Relaxed structures from a DFT study of the etch step (*Ge)GeF3 → *GeF + GeF2(g) (GeF2 leaving; once the site has reacted with 2 F2) on Si0.5Ge0.5(100)-(2×1), with one F on each dimer atom

They can include metastable forms and reference structures, such as a clean host or a free molecule. Learned potentials proposed many of the starting structures, and made any amorphous part.

A slab (F10Ge27H16Si28), relaxed in r2SCAN+rVV10 with the first 32 atoms held:
81
Lattice="11.0667 0 0 0 11.0667 0 0 0 25" pbc="T T F"
H 3.6 0.84 6.01
H 9.12 0.84 6.01
H 4.7 1.92 6.02
H 10.26 1.95 6.04
H 0.81 3.58 6.04
H 6.37 3.6 6.02
H 1.93 4.68 6.03
H 7.48 4.72 6.05
H 9.13 6.33 6.04
H 3.58 6.37 6
H 4.72 7.49 6.04
H 10.24 7.5 6.04
H 0.83 9.1 6.05
H 6.34 9.12 6.04
H 1.93 10.23 6.02
H 7.47 10.22 6.02
Ge 2.77 0 6.96
Ge 8.3 0 6.96
Si 0 2.77 6.96
Ge 5.53 2.77 6.96
Ge 2.77 5.53 6.96
Si 8.3 5.53 6.96
Si 0 8.3 6.96
Si 5.53 8.3 6.96
Si 1.38 1.38 8.34
Ge 6.92 1.38 8.34
Si 4.15 4.15 8.34
Ge 9.68 4.15 8.34
Si 1.38 6.92 8.34
Si 6.92 6.92 8.34
Ge 4.15 9.68 8.34
Ge 9.68 9.68 8.34
Si 5.531 0.006 9.715
Si 2.755 2.788 9.697
Si 0.045 5.517 9.694
Ge 5.534 5.523 9.726
Ge 2.749 8.278 9.742
Si 8.257 8.307 9.656
Ge 11.064 0.035 9.76
Ge 8.325 2.743 9.782
Ge 9.686 6.953 10.959
Ge 4.194 1.431 11.092
Si 1.354 4.113 11.109
Si 6.95 4.168 11.081
Ge 6.876 9.644 11.095
Si 1.41 9.711 11.07
Si 9.686 1.377 11.206
Ge 4.141 6.898 11.212
Si 8.274 5.624 12.306
Si 2.77 0.009 12.384
Ge 0.009 8.321 12.397
Si 0.012 2.743 12.54
Ge 5.682 2.807 12.555
Ge 2.717 5.441 12.597
Si 5.52 8.316 12.584
Ge 8.318 10.979 12.551
Ge 9.668 4.326 13.737
Si 1.401 1.296 13.821
Si 6.961 6.891 13.802
Si 4.034 9.699 13.824
Ge 1.269 6.897 13.945
Si 9.753 9.627 13.896
Ge 6.827 1.137 14.025
Ge 4.203 4.089 13.998
F 8.26 3.56 14.504
Ge 3.23 2.147 15.128
Ge 8.785 7.79 15.088
Ge 2.18 8.85 15.078
Si 0.45 10.611 15.07
Si 4.89 0.324 15.174
Si 5.554 5.631 15.204
Si 10.499 6.03 15.191
F 7.891 1.318 15.414
F 4.565 6.703 15.849
F 6.341 4.929 16.381
F 0.109 11.027 16.568
F 2.723 2.548 16.745
F 10.855 5.596 16.678
F 8.244 8.225 16.685
F 2.595 8.571 16.744
F 5.238 10.965 16.664

A slab (F10Ge27H16Si28), relaxed in r2SCAN+rVV10 with the first 32 atoms held:
81
Lattice="11.0667 0 0 0 11.0667 0 0 0 25" pbc="T T F"
H 3.6 0.84 6.01
H 9.12 0.84 6.01
H 4.7 1.92 6.02
H 10.26 1.95 6.04
H 0.81 3.58 6.04
H 6.37 3.6 6.02
H 1.93 4.68 6.03
H 7.48 4.72 6.05
H 9.13 6.33 6.04
H 3.58 6.37 6
H 4.72 7.49 6.04
H 10.24 7.5 6.04
H 0.83 9.1 6.05
H 6.34 9.12 6.04
H 1.93 10.23 6.02
H 7.47 10.22 6.02
Ge 2.77 0 6.96
Ge 8.3 0 6.96
Si 0 2.77 6.96
Ge 5.53 2.77 6.96
Ge 2.77 5.53 6.96
Si 8.3 5.53 6.96
Si 0 8.3 6.96
Si 5.53 8.3 6.96
Si 1.38 1.38 8.34
Ge 6.92 1.38 8.34
Si 4.15 4.15 8.34
Ge 9.68 4.15 8.34
Si 1.38 6.92 8.34
Si 6.92 6.92 8.34
Ge 4.15 9.68 8.34
Ge 9.68 9.68 8.34
Si 2.731 2.803 9.63
Si 0.027 5.532 9.701
Ge 5.54 5.536 9.722
Ge 2.75 8.278 9.743
Si 8.268 8.283 9.724
Si 5.548 11.053 9.708
Ge 0 0.036 9.762
Ge 8.328 2.741 9.781
Ge 4.073 1.367 10.957
Si 1.419 4.167 11.043
Si 6.912 4.134 11.07
Ge 9.624 6.831 11.086
Si 1.38 9.68 11.073
Si 9.737 1.426 11.208
Ge 4.177 6.934 11.214
Ge 6.929 9.715 11.168
Ge 5.452 2.779 12.334
Si 0.147 2.79 12.448
Ge 11.027 8.319 12.409
Si 2.768 11.035 12.371
Si 8.231 5.402 12.501
Ge 2.727 5.499 12.581
Si 5.577 8.326 12.605
Ge 8.365 0.063 12.654
Si 1.437 1.31 13.779
Si 4.123 9.756 13.831
Ge 6.699 1.42 13.884
Ge 4.186 4.096 13.943
Ge 9.893 4.2 13.869
Si 6.97 6.861 13.858
Ge 1.327 6.989 13.941
Si 9.761 9.664 13.938
F 7.139 2.849 14.843
F 9.582 2.893 15.016
Ge 3.235 2.174 15.11
Ge 8.818 7.786 15.102
Ge 2.25 8.933 15.079
Si 0.487 10.659 15.066
Si 4.956 0.42 15.165
Si 5.499 5.629 15.211
Si 10.601 6.078 15.194
F 4.434 6.683 15.767
F 6.213 4.987 16.462
F 0.159 0.026 16.562
F 5.355 11.057 16.642
F 2.703 2.593 16.714
F 10.944 5.673 16.691
F 8.295 8.197 16.713
F 2.634 8.638 16.75

A slab (F10Ge27H16Si28), relaxed in r2SCAN+rVV10 with the first 32 atoms held:
81
Lattice="11.0667 0 0 0 11.0667 0 0 0 25" pbc="T T F"
H 3.6 0.84 6.01
H 9.12 0.84 6.01
H 4.7 1.92 6.02
H 10.26 1.95 6.04
H 0.81 3.58 6.04
H 6.37 3.6 6.02
H 1.93 4.68 6.03
H 7.48 4.72 6.05
H 9.13 6.33 6.04
H 3.58 6.37 6
H 4.72 7.49 6.04
H 10.24 7.5 6.04
H 0.83 9.1 6.05
H 6.34 9.12 6.04
H 1.93 10.23 6.02
H 7.47 10.22 6.02
Ge 2.77 0 6.96
Ge 8.3 0 6.96
Si 0 2.77 6.96
Ge 5.53 2.77 6.96
Ge 2.77 5.53 6.96
Si 8.3 5.53 6.96
Si 0 8.3 6.96
Si 5.53 8.3 6.96
Si 1.38 1.38 8.34
Ge 6.92 1.38 8.34
Si 4.15 4.15 8.34
Ge 9.68 4.15 8.34
Si 1.38 6.92 8.34
Si 6.92 6.92 8.34
Ge 4.15 9.68 8.34
Ge 9.68 9.68 8.34
Si 5.531 0.006 9.715
Si 2.754 2.788 9.698
Si 0.045 5.517 9.694
Ge 5.533 5.523 9.726
Ge 2.749 8.278 9.742
Si 8.257 8.307 9.655
Ge 11.064 0.035 9.76
Ge 8.325 2.742 9.782
Ge 9.686 6.954 10.959
Ge 4.194 1.431 11.092
Si 1.353 4.113 11.11
Si 6.951 4.168 11.08
Ge 6.875 9.643 11.093
Si 1.41 9.711 11.07
Si 9.686 1.377 11.206
Ge 4.14 6.897 11.212
Si 8.274 5.624 12.306
Si 2.77 0.01 12.384
Ge 0.009 8.321 12.396
Si 0.01 2.743 12.542
Ge 8.317 10.977 12.548
Ge 5.682 2.809 12.554
Ge 2.717 5.441 12.597
Si 5.519 8.316 12.584
Ge 9.667 4.328 13.74
Si 1.402 1.297 13.823
Si 6.962 6.892 13.801
Si 4.036 9.701 13.825
Ge 1.27 6.899 13.945
Si 9.753 9.628 13.895
Ge 6.829 1.138 14.021
Ge 4.204 4.089 13.999
F 8.255 3.577 14.516
Ge 3.232 2.147 15.129
Ge 8.784 7.792 15.088
Ge 2.181 8.852 15.077
Si 0.45 10.612 15.07
Si 4.893 0.325 15.174
Si 5.552 5.635 15.202
Si 10.501 6.033 15.193
F 7.902 1.325 15.403
F 4.558 6.71 15.838
F 6.334 4.941 16.386
F 0.107 11.027 16.568
F 2.725 2.547 16.746
F 10.854 5.599 16.68
F 8.243 8.227 16.685
F 2.595 8.573 16.744
F 5.242 10.967 16.664

A slab (F10Ge27H16Si28), relaxed in r2SCAN+rVV10 with the first 32 atoms held:
81
Lattice="11.0667 0 0 0 11.0667 0 0 0 25" pbc="T T F"
H 3.6 0.84 6.01
H 9.12 0.84 6.01
H 4.7 1.92 6.02
H 10.26 1.95 6.04
H 0.81 3.58 6.04
H 6.37 3.6 6.02
H 1.93 4.68 6.03
H 7.48 4.72 6.05
H 9.13 6.33 6.04
H 3.58 6.37 6
H 4.72 7.49 6.04
H 10.24 7.5 6.04
H 0.83 9.1 6.05
H 6.34 9.12 6.04
H 1.93 10.23 6.02
H 7.47 10.22 6.02
Ge 2.77 0 6.96
Ge 8.3 0 6.96
Si 0 2.77 6.96
Ge 5.53 2.77 6.96
Ge 2.77 5.53 6.96
Si 8.3 5.53 6.96
Si 0 8.3 6.96
Si 5.53 8.3 6.96
Si 1.38 1.38 8.34
Ge 6.92 1.38 8.34
Si 4.15 4.15 8.34
Ge 9.68 4.15 8.34
Si 1.38 6.92 8.34
Si 6.92 6.92 8.34
Ge 4.15 9.68 8.34
Ge 9.68 9.68 8.34
Si 2.732 2.803 9.63
Si 0.027 5.532 9.7
Ge 5.539 5.536 9.723
Ge 2.75 8.278 9.743
Si 8.267 8.285 9.724
Si 5.548 11.053 9.708
Ge 0 0.035 9.762
Ge 8.329 2.741 9.782
Ge 4.075 1.367 10.96
Si 1.421 4.168 11.041
Si 6.912 4.134 11.069
Ge 9.624 6.833 11.084
Si 1.38 9.68 11.073
Si 9.737 1.427 11.209
Ge 4.176 6.934 11.215
Ge 6.928 9.717 11.171
Ge 5.455 2.78 12.338
Si 0.15 2.791 12.445
Ge 11.026 8.319 12.409
Si 2.768 11.034 12.372
Si 8.232 5.405 12.497
Ge 2.726 5.498 12.582
Si 5.576 8.325 12.606
Ge 8.364 0.066 12.66
Si 1.436 1.309 13.779
Si 4.118 9.75 13.833
Ge 6.694 1.421 13.895
Ge 4.184 4.094 13.945
Ge 9.889 4.195 13.862
Si 6.969 6.858 13.858
Ge 1.32 6.983 13.941
Si 9.759 9.662 13.94
F 7.107 2.843 14.876
F 9.554 2.866 14.977
Ge 3.232 2.172 15.112
Ge 8.816 7.782 15.104
Ge 2.243 8.927 15.081
Si 0.484 10.657 15.066
Si 4.949 0.414 15.167
Si 5.492 5.632 15.211
Si 10.594 6.069 15.197
F 4.425 6.692 15.751
F 6.197 5 16.472
F 0.157 0.027 16.562
F 5.348 11.053 16.646
F 2.698 2.593 16.714
F 10.944 5.666 16.694
F 8.294 8.194 16.715
F 2.627 8.635 16.752
